DFT results

Li2HfGeO5 in P4/nmm by DD-RSH-CAM with spin-orbit coupling → calculated energy by which the lowest direct gap exceeds the band gap with the DD-RSH-CAM functional 0.08 eV
Pb₆La₂HfSn₂Te₁₃ in P1̄ by r2SCAN+rVV10 → volume 35.6 Å³ per atom
Pb₂TiO₂F₄ in Aea2 by r2SCAN meta-GGA → volume 13.4 Å³ per atom
Sr2Bi in I4/mmm, compare: mixture by BEEF-vdW → E_f (BEEF-vdW) -0.766 eV per atom, standard deviation σ_BEEF of the formation energy E_f 0.157 eV per atom, spread of ΔE = E − E(competing-phase mixture) 25 meV per atom, fraction of the ensemble in which it is lower in energy than the mixture of competing phases 25 %
Ca₈(HTe)(OH)₁₅ in Cm by r2SCAN+rVV10 → ρ 2.38 g/cm^3, energy above the lowest-energy combination of other phases 40 meV per atom, cohesive energy 4.44 eV per atom
Ga₂Zr₇N₇ in P4/nmm by r2SCAN meta-GGA → shear modulus 114 GPa, Young's modulus E 284 GPa
Mg₃Cu₂ (110) surface in P4₁32 by r2SCAN meta-GGA → WF 3.53 eV
Tl₃ScIn₂Se₆ (110) surface in I4/mcm by r2SCAN+rVV10 (remark: may be polar) → surface energy per unit area 0.61 J/m²
GaSiTe in P6₃mc by r2SCAN+D4 → shear modulus 22 GPa, Young's modulus E 53 GPa
Y₂HfS₅ in Pnma, neutral vacant Hf site (Va_Hf) by r2SCAN meta-GGA → change in net spin moment caused by a single vacancy 0.00 μB
Ag₃As in Pmmn by r2SCAN meta-GGA → shear modulus 20 GPa, Young's modulus E 55 GPa
Mg₂Sc₂Sn₂O₉ in Pbcn by HSE06 hybrid DFT → magnetic moment per atom 0.00 μB/atom